DFT results

Q: What does harmonic transition-state theory on rev-vdW-DF2 give for MoO2Cl2(ads) → MoO2Cl(ads) + Cl(ads) on Mo(110) at an O precoverage of 10.7 nm⁻² (supercell area of 1.12 nm²) (remark: this method missed its lab check on clean surfaces' barriers; the layer has a lower arrangement that the search missed; the barrier may be far too high, as the path may not begin at the reactant's lowest pose; the layer rearranges into a higher form than its reference, and a lower one may exist; no saddle was found on the path; may be too fast, as any rise to the separated fragments isn't counted)?
A: The log10 of the reactive sticking probability at 300 °C, assuming no blocking by the layer is 0.0.

Task: estimate the r2SCAN+rVV10 result for an isolated Rh adatom at an Sb-alloyed A-type step edge on Rh(111) (Sb in alternate edge sites) (remark: this method missed its lab check on barriers; the adatom is metastable, as it's lower once it enters or rearranges the surface; the slab's magnetism may be an artefact; the added element's arrangement is assumed).
Answer: hopping activation energy on the upper side of the step, on the terrace 0.109 eV, edge-diffusion activation barrier at the lower step edge (hop mechanism) 0.631 eV, E_hop for descent over the step (from the upper edge) 0.646 eV, step-edge (Ehrlich–Schwoebel) barrier for interlayer hopping, descent saddle minus terrace saddle 0.879 eV, push-out barrier for step descent, from the upper edge 0.004 eV and additional step-edge barrier for exchange descent, taken as descent saddle energy minus terrace saddle energy 0.237 eV

Q: What does B2GP-PLYP-D3(BJ)//ωB97X-D3(BJ) give for the gas-phase dissociative electron attachment e⁻ + CHFI → CHF + I⁻ (remark: not checked against measurements)?
A: The 0 K thermochemical threshold energy is -0.75 eV.

Task: estimate the r2SCAN ΔSCF on r2SCAN+rVV10 geometries result for an N atom (bonded to 2 C and Zr, and to Zn of the surface) of intact adsorbed ZrCp(NMe2)3 on clean surface of InGaZnO4 in the amorphous phase (adsorbate coverage of 0.86 per nm²) (remark: not checked against measurements; one small patch, and a learned potential made the glass; at best metastable, as a reacted form is lower).
Answer: N 1s binding energy shift with respect to N bound to 2 C and one Zr in gas-phase CpZr(NMe2)3 1.64 eV, initial-state part of the N 1s shift (relative to N bonded to 2 C and Zr in gaseous ZrCp(NMe2)3) 2.71 eV and final-state (screening) part of the N 1s shift (relative to N bonded to 2 C and Zr in gaseous ZrCp(NMe2)3) -1.07 eV

Q: What does rev-vdW-DF2 give for RuCpEt(CO)2 adsorbed on bare β-Mo2N(001) (adsorbed as the whole molecule, 0.69 per square nanometre) (remark: partly dissociated, with a bond stretched by over 18%; the surface is metastable, as it has a lower form)?
A: The shortest Ru(adsorbate)-Mo(surface) bond length is 2.56 Å.

Task: estimate the PBEsol result for strontium-substituted ZrO2 in the ferroelectric o-phase (Pca21) with a cation doping level of 6.25%, a compensating vacancy concentration of 3.12% of O sites and sequential dopant filling of adjacent (001) cation layers (Zr30Sr2O62 cell at zero stress, most favorable ferroelectric switching path found without constraints in 32 formula units) (remark: not checked against measurements).
Answer: polarisation switching barrier 52.2 meV per formula unit

Q: What does ωB97M-V without VV10//ωB97X-D3(BJ) give for gaseous Ta(NtBu)F2 (name: (tert-butylimido)difluorotantalum)?
A: The permanent electric dipole moment is 0.84 D.

Q: What does HSE06 ΔSCF on r2SCAN+rVV10 geometries give for a Si atom (in SiH3; bonded to 3 H, and to Si of the surface) of reacted SiH3(NMe2) (split into SiH3 (on Si) and C2H6N (on Si)) on clean Si(100)-p(2×2) with buckled dimers (adsorbate coverage of 0.85 per nm²) (remark: its lab check passed, but had no case like this; other products may be lower)?
A: The E_B(Si 2p3/2) (adsorbate-free surface E_vac = 0, calibrated to one experimental line) is 104.98 eV and the Si 2p3/2 binding energy shift relative to the substrate peak is 0.68 eV.